Calculated properties

RPBE-D3//r²SCAN+rVV10 gives XeF2 on an amorphous SiO2 surface with an Si-CH3 density of 4.1 nm⁻² (coverage 0.69 × 10¹⁴ cm⁻², molecular state) (remark: not checked against measurements; one small patch, and a learned potential made the glass; at best metastable, as a reacted form is lower in r2SCAN+rVV10) an adsorption energy (negative if bound) of -0.22 eV.
RPBE//rev-vdW-DF2 gives BHCl2* on Mo(321) (remark: the same calculation in rev-vdW-DF2 missed its lab check; some starts fell apart, so it may be short-lived) an adsorption energy (negative if bound) of -1.42 eV and a formation energy (against HCl(g), BH3(g) and H2(g)) of -3.03 eV.
RPBE-D3//r²SCAN+rVV10 gives PMe3 adsorbed on hydroxylated α-Al2O3(0001), with 15.3 bridging OH per nm² (coverage 0.73 × 10¹⁴ cm⁻², molecular state) (remark: not checked against measurements) an adsorption energy (negative if bound) of -0.63 eV.
HSE06-D3//r²SCAN+rVV10 gives atomic O adsorbed on a free monolayer of MoS2, with one top S in 16 missing (θ = 0.72 nm⁻²) (remark: not checked against measurements) an adsorption energy (negative if bound) of -6.84 eV and an adsorption energy (against half a free O2 molecule) of -4.13 eV.
rev-vdW-DF2 predicts that RhCl(CO)2 adsorbed on Rh(111) with a precoverage of 6.0 CH3 nm⁻² (surface cell area 1.01 nm²) (remark: this method missed its lab check on clean surfaces; the search may have missed a lower arrangement of the layer) has an adsorption energy (negative if bound) of -3.12 eV and a change in adsorption energy from the clean surface (positive if weaker) of 0.45 eV.
rev-vdW-DF2 gives WO2F* on W(110) (remark: this method missed its lab check) an adsorption energy (negative if bound) of -5.22 eV and a formation energy (against W(s), HF(g), H2O(g) and H2(g)) of -3.44 eV.
r²SCAN+rVV10//rev-vdW-DF2 gives cyclo-[CH2CH2CH2CH2CH2] on Si-terminated NiSi2(111) (remark: the same calculation in rev-vdW-DF2 missed its lab check) an adsorption energy (negative if bound) of -0.41 eV and a formation energy (against CH4(g) and H2(g)) of 3.52 eV.
r²SCAN+rVV10 gives MeOH adsorbed on hydroxylated wurtzite ZnO(10-10), with 3.0 terminal OH, 3.0 bridging OH and 3.0 H2O per nm² (coverage 0.75 × 10¹⁴ cm⁻², molecular state) (remark: not checked against measurements) an adsorption energy (negative if bound) of -0.72 eV.
optB88-vdW//rev-vdW-DF2 predicts that RuCp2 adsorbed on Ru(0001) precovered with 1.3 (Cp) per nm² (surface cell area 1.59 nm²) (remark: the same calculation in rev-vdW-DF2 missed its lab check on clean surfaces) has an adsorption energy (negative if bound) of -0.90 eV.
optB88-vdW//rev-vdW-DF2 gives CH2CHOH* on Cu(111) (remark: the same calculation in rev-vdW-DF2 missed its lab check) an adsorption energy (negative if bound) of -0.52 eV and a formation energy (against CH4(g), H2O(g) and H2(g)) of 2.39 eV.
ωB97M-V//r²SCAN+rVV10 predicts that SiMe2Cl2 adsorbed on β-Si3N4(0001) with 6.0 NH2 and 6.0 NH per nm² (coverage 0.67 × 10¹⁴ cm⁻², molecular state) (remark: not checked against measurements) has an adsorption energy (negative if bound) of -0.47 eV.
RPBE//rev-vdW-DF2 gives CH3Cl(ads) on β-Mo2N(001) (Mo/N-term.) (remark: the same calculation in rev-vdW-DF2 missed its lab check) an adsorption energy (negative if bound) of -0.12 eV and a formation energy (against CH4(g), HCl(g) and H2(g)) of 0.81 eV.
ωB97M-V//r²SCAN+rVV10 gives AlMe3 adsorbed on Si(111) with one H on each top Si atom (coverage 0.87 × 10¹⁴ cm⁻², molecular state) (remark: not checked against measurements; counts from the monomer, though the vapour can be largely dimers) an adsorption energy (negative if bound) of -0.45 eV.
RPBE//rev-vdW-DF2 predicts that CH3OH adsorbed on Ir(111) precovered with 3.9 F per nm² (1.03 nm² cell) (remark: the same calculation in rev-vdW-DF2 missed its lab check on clean surfaces) has an adsorption energy (negative if bound) of -0.70 eV and a change in adsorption energy from the clean surface (positive if weaker) of -0.66 eV.
rev-vdW-DF2//r²SCAN+rVV10 predicts that C2H4* on m-HfO2(001) fluorinated with 7.6 bridging F per nm² (coverage 0.95 × 10¹⁴ cm⁻², molecular state) (remark: not checked against measurements; one of several forms of this termination; the surface is metastable, as it has a lower form) has an adsorption energy (negative if bound) of -0.51 eV.
rev-vdW-DF2 predicts that N2O on bare C54-phase TiSi2(001) (coverage 0.64 × 10¹⁴ cm⁻², molecular state) (remark: not checked against measurements; the thin slab distorts; the surface is metastable, as it has a lower form; at best metastable, as a reacted form is lower in r2SCAN+rVV10) has an adsorption energy (negative if bound) of -2.75 eV.